DFT results

* CsKZnPH in #36: r2SCAN+rVV10 ΔEf -0.44 eV atom⁻¹
* Ag20Ge10OS20 in P-1, (001) surface: r2SCAN E_surf 0.37 J m-2